DFT results

- Cr1 Mg1 O10 Si4 [P4/ncc]: LDA+U largest spin moment on one atom 3.673 μB
- Ni1 O4 Pt1 [P$\bar{3}$m1], under uniaxial strain of -3% in the [0001] direction, other dimensions fixed: HSE computed smallest direct gap 1.576 eV, hole mass (harmonic mean over directions) 1.995 m_e
- ordered SnSe$_{0.75}$Te$_{0.25}$, nanosheet, both in-plane lattice constants changed by +1.5%: SCAN+rVV10 electron affinity 3.41 eV
- SnGe3O8 [C2/m], +2% uniaxial strain along [100], other dimensions held: GLLB-SC computed smallest direct gap 2.991 eV